* amorphous GaZnO_x (Ga/Zn = 5/1), Ga atom (bonded to 5 O; to 4 O without the defect; 2.90 Å from the defect) at interstitial H (charge -1; as a hydroxyl; nearest metals Zn at 2.2 Å, Ga at 2.6 Å, Ga at 2.7 Å, Ga at 2.8 Å and Ga at 2.9 Å): r2SCAN (remark: not checked against measurements; a learned potential made the glass; metals trap two of the electrons; includes a lasting rearrangement of the glass; without the cell's charged background, about 0.2 eV higher per unit of positive charge; with the core hole its sign may differ) Ga 1s binding energy shift in the initial-state approximation, relative to the Ga mean in the pristine film 0.42 eV, ΔEB(Ga 1s, initial state) with respect to the same site in the defect-free cell 0.27 eV